First-principles data

* Mg8SeSTe6 (Pm): r2SCAN meta-GGA highest zone-centre vibration of the computed cell 313.1 cm⁻¹, energy of mixing from Mg4STe3 and Mg4SeTe3 in the Pmn21 structure 0.764 meV/atom
* Be1 Br3 I1 Zn1 (#1): HSE06+D3 highest zone-centre vibration of the computed cell 498.4 cm⁻¹, energy of mixing from BeZnI4 and BeZnBr4 in the I222 structure 2.731 meV/atom
* Ba2 O6 Pb1 Sn1 (#146): r2SCAN meta-GGA highest zone-centre vibration of the computed cell 585.4 cm⁻¹, energy of mixing from BaSnO3 and BaPbO3 in the R-3 structure 1.612 meV/atom
* Au2 Cu1 Sb1 Se4 (#82): HSE06 hybrid DFT highest zone-centre vibration of the computed cell 225.7 cm⁻¹
* cadmium oxide (CdO) (#225): r²SCAN+rVV10 highest zone-centre vibration of the computed cell 404.4 cm⁻¹
* TiAgIn (F-43m): SG4 highest zone-centre vibration of the computed cell 225.0 cm⁻¹
* Ge2 Mg1 O4 Sn1 (#107): rVV10 highest zone-centre vibration of the computed cell 589.1 cm⁻¹
* Pt5 W1 (#123): MACE-MPA-0 (machine-learned potential) highest zone-centre vibration of the computed cell 161.7 cm⁻¹
* As1 Sb1 Se2 Te1 (#8): rVV10 highest zone-centre vibration of the computed cell 211.7 cm⁻¹, energy of mixing from SbAsTe3 and SbAsSe3 in the C2/m structure -4.630 meV/atom
* In2PbGeTe2 (Cm): r²SCAN+rVV10 highest zone-centre vibration of the computed cell 228.4 cm⁻¹, energy of mixing from InGeTe and InPbTe in the R-3m structure -3.776 meV/atom
* Cl5 Cs2 I1 Th1 (#107): MACE-MPA-0 (machine-learned potential) highest zone-centre vibration of the computed cell 273.8 cm⁻¹
* ordered CGe0.5Si2.5 (#25): PET-OMat-S (machine-learned potential) highest zone-centre vibration of the computed cell 794.2 cm⁻¹
* Al1 As1 Ga2 In1 P3 (#6): MACE-MPA-0+D3(BJ) (machine-learned potential) highest zone-centre vibration of the computed cell 427.7 cm⁻¹, energy of mixing from InGa3P3As and InAl3P3As in the Amm2 structure -0.500 meV/atom
* Ba1 Ca1 Ge4 O10 (#1): r2SCAN meta-GGA highest zone-centre vibration of the computed cell 847.5 cm⁻¹
* O8 Pb5 Si1 Sn1 (#44): r2SCAN meta-GGA highest zone-centre vibration of the computed cell 834.5 cm⁻¹
* Cd1 Mg1 Se2 Te2 Zn2 (#6): HSE06 hybrid DFT highest zone-centre vibration of the computed cell 263.5 cm⁻¹